First-principles data

Compound, Space group, Case, Functional, Remark, Result
hexagonal gallium nitride, -, "Si–Li defect pair (Si_Ga–Li_Ga), defect charge of -1", r2SCAN, such values missed their lab check, "initial-state ΔBE(N 1s) vs. defect-free crystal (single atom at r = 1.1 Å from defect center) -1.06 eV; initial-state ΔBE(N 1s) vs. defect-free crystal (single atom at r = 2.0 Å from defect center) -0.05 eV; initial-state chemical shift of the N 1s binding energy with respect to the defect-free host, averaged over 2 atoms located 2.6 Å from the center of the defect -1.49 eV; initial-state chemical shift of the N 1s binding energy with respect to the defect-free host, averaged over 2 atoms located 3.0 Å from the center of the defect 0.08 eV; initial-state ΔBE(N 1s) vs. defect-free crystal (single atom at r = 3.4 Å from defect center) -1.46 eV"
reaction Rh(EtCp)(cod)* + H* → Rh(cod)* + EtCpH* on Rh(111) precovered with 10.2 H per nm², -, "1.57 nm² cell, EtCpH: 1-ethylcyclopentadiene, cod: 1,5-cyclooctadiene", optB88-vdW//rev-vdW-DF2, "the same calculation in rev-vdW-DF2 missed its lab check on clean surfaces' barriers; the barrier may be too high, as the path starts above the reactants' lowest state; the path may rise further; a lower path may have been missed; only an estimate, as no saddle converged", "ETS − EIS, with the reactants adsorbed separately as the initial state 1.31 eV"
gas-phase reaction CH2CCHNH2 → CHCCHNH + H2, -, -, rev-vdW-DF2//PBE0-D3(BJ), the same calculation in ωB97M-V missed its lab check on main-group barriers, "ΔH‡(298 K), single step 260.4 kJ mol⁻¹"
amorphous GaZnO_x (Ga/Zn = 1/1), -, "Ga atom (bonded to 4 O; to 5 O without the defect; 1.95 Å from the defect) at an O vacancy (charge +2; the missing O was bonded to 2 Ga and 1 Zn; nearest metals Ga at 1.9 Å, Zn at 2.0 Å, Ga at 2.7 Å, Ga at 3.3 Å and Zn at 3.4 Å)", r2SCAN, "not checked against measurements; a learned potential made the glass; without the cell's charged background, about 0.2 eV higher per unit of positive charge; with the core hole its sign may differ", Ga 1s BE shift (initial state only) vs. mean Ga BE of the defect-free film -0.02 eV; initial-state Ga 1s core-level shift (CLS) from the same atom's binding energy in the pristine structure -0.18 eV
non-crystalline In–Ga–Zn oxide with [In]:[Ga]:[Zn] = 2:1:1, -, "O atom (bonded to 4 In; 2.72 Å from the defect) at an O vacancy holding one H (charge +1; as H on metal; the missing O was bonded to 3 In; nearest metals In at 1.9 Å, In at 2.1 Å, In at 2.3 Å, In at 3.1 Å and Ga at 3.3 Å)", HSE06 on r2SCAN geometries, "such values missed their lab check; a learned potential made the glass; the sign means little, as η is near 1", oxygen-17 quadrupolar coupling C_Q -3.59 MHz
C-doped Pca2₁ HfO₂ with C substituting on 3.12% of the anion sublattice and compensating O vacancies on 3.12% of O sites, -, "no external stress, supercell composition Hf₃₂C₂O₆₀", r2SCAN+rVV10, -, average Z*_Born(Hf) 5.13 e; average Z*_Born(O) -2.66 e; average Z*_Born(C) -2.10 e
"N(CH₃)₂ dissociation step Al(N(CH₃)₂)3* → Al(N(CH₃)₂)2* + N(CH₃)₂* on Al/Sc-terminated Al₃Sc(111), I precoverage 5.4 nm⁻²", -, slab cell with a surface area of 2.03 nm², harmonic transition-state theory on RPBE//rev-vdW-DF2, "any barrier to entering the layer is left out; may be too fast, as any rise to the separated fragments isn't counted", "base-10 logarithm of the reaction probability per incident gas molecule at 300 °C, if not blocked by the layer -22.7"
aluminum nitride (AlN), "P6₃mc, no. 186", "ordered alloy with tin at a site fraction x = 1/8 on the aluminum sublattice, wurtzite-derived Al₇SnN₈ supercell, neutral, Cm, under [0001] uniaxial tension, remaining stresses fully relaxed", r2SCAN, "the cell distorts with no load, and only one orientation of that was followed", total magnetization per 16-atom cell under 11.2% tensile strain 0.91 μ_B; total magnetization per 16-atom cell under 11.9% tensile strain 0.91 μ_B; total magnetization per 16-atom cell under 12.5% tensile strain 0.92 μ_B